Calculated properties

a mean-field microkinetic model on rev-vdW-DF2 (worse than guessing on published processes) run on three-step thermal ALD of Mo on the Mo(110) surface with sequential MoF5, NH3 and H2 exposures, doses: 10 Pa for 2 s then 100 Pa for 10 s then 100 Pa for 10 s, with 5 s purges (remark: this model missed its lab check; by-products leave only because the model's crowding weakens their binding; self-limited growth, with solid Mo2N favoured) finished: net Mo GPC at 400 °C = 2.8 atoms/nm²
a mean-field microkinetic model on RPBE//rev-vdW-DF2 (worse than guessing on published processes) run on thermal ALD of MoSi2 on Si-terminated tetragonal MoSi2(112) from Mo(CO)6, then SiH3CH3, doses: 10 Pa for 2 s then 100 Pa for 10 s, with 5 s purges (remark: this model missed its lab check; the model has no sink for the precursor's carbon, so any that stays limits growth; saturation is unsure, as dense layers rebuild the surface; no growth of MoSi2, with solid C favoured; that may be false, as this functional puts deposition too far uphill) finished: net Mo GPC at 300 °C = 0.00 atoms/nm², net Si GPC at 300 °C = 0.00 atoms/nm², net Mo GPC at 400 °C = 0.00 atoms/nm², net Si GPC at 400 °C = 0.00 atoms/nm²
a mean-field microkinetic model on RPBE//rev-vdW-DF2 (worse than guessing on published processes) run on thermally activated atomic layer deposition of Mo3Si on the Si termination of Mo3Si(110) by alternating exposure to Mo[N(CH3)2]4 and then SiH2Cl2, doses: 10 Pa for 2 s then 100 Pa for 10 s, with 5 s purges (remark: this model missed its lab check; growth from the precursor alone may be false; the model has no sink for the precursor's carbon, so any that stays limits growth; some by-products' volatility is assumed; saturation is unsure, as dense layers rebuild the surface; no growth of Mo3Si; that may be false, as this functional puts deposition too far uphill) finished: net Mo GPC at 400 °C = 0.00 atoms/nm², net Si GPC at 400 °C = 0.00 atoms/nm²